We ran N12 on intermetallic Ti2Ag3 (I4/mmm) and found that its DOS within ~0.4 eV of EF is 1.172 states/eV per atom, its spin polarization around the Fermi energy is 4.36 % and its largest on-site spin moment is 0.380 μB. When neutral zinc on the silicon site (5-fold site) in calcium zinc silicide CaZn4Si3 (P4/mmm) (32-atom simulation cell) is calculated with r²SCAN+D3(BJ)-ATM, the DOS within ~0.4 eV of EF is 0.204 states/eV per atom. We ran HSE03 on a neutral vacant copper site in intermetallic Y5Co2Cu (Fmmm) (32-atom simulation cell) and found that its DOS within ~0.4 eV of EF is 0.874 states/eV per atom. When neutral palladium on the platinum site in intermetallic MgZrPtPd (F-43m) (32-atom simulation cell) is calculated with HISS, the DOS within ~0.4 eV of EF is 0.466 states/eV per atom. We ran DFT-PBEsol on neutral nickel on the aluminum site in Ti2Ir2NiCuAl2 (P-4m2) (32-atom simulation cell) and found that its DOS within ~0.4 eV of EF is 0.742 states/eV per atom. When the iron oxide Fe10O11 (P-1) is calculated with SOGGA11 (remark: not the ground state), the DOS within ~0.4 eV of EF is 0.712 states/eV per atom, the spin polarization around the Fermi energy is -45.61 % and the largest on-site spin moment is 3.750 μB. When the lanthanum gallium antimonide La4GaSb (C2/c) is calculated with DFT-PBEsol, the DOS within ~0.4 eV of EF is 1.081 states/eV per atom, the arithmetic mean of the Voigt and Reuss shear moduli is 21.52 GPa, the VRH-averaged elastic modulus E is 55.94 GPa, the polycrystalline Poisson's ratio ν (Hill average) is 0.299, the polycrystalline P-wave velocity is 3.285 km s⁻¹ and the transverse elastic wave velocity in the polycrystal is 1.758 km s⁻¹. We ran DFT-HSE06 on a neutral vacant tin site in intermetallic Pd2CuSn (P4/mmm) (32-atom simulation cell) (remark: doubtful: the average over energy may be far from the value at the Fermi level itself, and can even change the other way) and found that its DOS within ~0.4 eV of EF is 0.258 states/eV per atom.